ZrCuSn [P63mc] by r²SCAN => unit cell dimension a 4.454 Å, lattice parameter c 6.557 Å, ρ<sub>calc</sub> 8.062 g cm⁻³, nearest-neighbor distance averaged over all atoms 2.691 Å, distance from copper to the closest atom in its first coordination shell 2.614 Å, d<sub>max</sub> from Cu to its first coordination shell 2.844 Å
Ir<sub>2</sub>PdGa [P4/mmm] by r²SCAN => V/N 14.3 Å³ per atom
Ti<sub>3</sub>Ir<sub>2</sub>Pt [P4/mmm], -1.2% biaxial strain in the (001) plane by r²SCAN => strain perpendicular to the (001) plane 0.995 %
LiC2N2Br [C2/m] by PBEsol => ρ<sub>calc</sub> 2.380 g cm⁻³, nearest-neighbor distance averaged over all atoms 1.469 Å, unit cell dimension a 6.012 Å, lattice parameter c 8.130 Å, average Li-site bond length (6 nearest neighbors) 2.450 Å